Computed values

Task: estimate the HSE06 result for a sheet of AlN (-0.8% biaxial strain in its plane).
Answer: electron affinity χ 2.1 eV

Task: estimate the PBEsol result for LaGdCuO4 (Cmmm).
Answer: average DOS within approximately ±0.4 eV of the Fermi level 0.163 states/eV per atom, spin polarization near the Fermi level 21.47 %, largest atomic spin magnetic moment 6.774 Bohr magnetons and E − E(I4mm ordering) 3.257 meV per atom

Task: estimate the PBE result for cubic Nd₃Ni₆Si₂ (Im3̄m, cubic).
Answer: ΔEf -0.5 eV atom⁻¹

Task: estimate the r2SCAN result for monoclinic AgAuSn₆Bi₂ (P2, monoclinic).
Answer: volume per atom 27 Å^3/atom